## PbNbO3 (Pm-3m, #221), lattice parameters set to PbTiO3 values
DFT-PBEsol results
average DOS within approximately ±0.2 eV of the Fermi level: 0.361 states/eV per atom

## Sc3SiS2 (Immm, #71), biaxially strained by -0.5% in the (001) plane
mBEEF results
average DOS within approximately ±0.2 eV of the Fermi level: 0.288 states/eV per atom